Calculated properties

Task: estimate the PET-OMat-S (machine-learned potential) result for RbTlInNbTe4 (I222).
Answer: energy of formation -0.5 eV per atom

Task: estimate the PET-OMAD-S (machine-learned potential) result for BaSr2La (P4/mmm) (remark: doubtful: it relaxed to a cell whose proportions differ from the given one's by over 8%).
Answer: energy of formation 0.2 eV per atom

Task: estimate the BEEF-vdW result for TiMoSi4 (F222).
Answer: energy of formation -0.5 eV per atom

Q: What does HSE06 give for PdAlTe4 (C2/m)?
A: The energy of formation is -0.4 eV per atom.

Experiment gives Ga2Se3 (phase not stated) a formation enthalpy of -405.85 kJ/mol (298 K).
Q: What does LDA give for Ga2Se3 (I41md)?
A: The energy of formation is -0.5 eV per atom.

Task: estimate the MS-B86bl result for NaScW2O8 (I-4).
Answer: energy of formation -2.3 eV per atom

Task: estimate the LDA result for Y4Al3GaO12 (P-1) (remark: doubtful: it includes the strain energy of another functional's geometry).
Answer: energy of formation -3.6 eV per atom

Q: What does r²SCAN give for NaAg3ZrTe4 (P-43m)?
A: The energy of formation is -0.6 eV per atom.

Task: estimate the rVV10 result for Y2AsPSe8 (C2).
Answer: energy of formation -0.7 eV per atom

Task: estimate the MACE-MPA-0 (machine-learned potential) result for Lu2S (P4/nmm).
Answer: energy of formation -1.2 eV per atom

Task: estimate the optB86b-vdW result for CoAuIn3 (P3m1).
Answer: energy of formation 0.0 eV per atom

Task: estimate the r²SCAN+rVV10 result for Pt3S4Se2 (C2/m) (remark: doubtful: it includes the strain energy of another functional's geometry).
Answer: energy of formation -0.5 eV per atom

Q: What does HSE06 give for ordered Mg0.6Zn0.2Cd0.2 (Imm2)?
A: The energy of formation is 0.0 eV per atom.

Q: What does HSE06 give for In4GeSb2Se (I-42m)?
A: The energy of formation is -0.2 eV per atom.

Task: estimate the MS0 result for Cs4KCuO2Te (P4/mmm) (remark: doubtful: it includes the strain energy of another functional's geometry).
Answer: energy of formation -1.1 eV per atom

Task: estimate the r²SCAN+SOC result for In6NP2As3 (P3m1).
Answer: energy of formation -0.2 eV per atom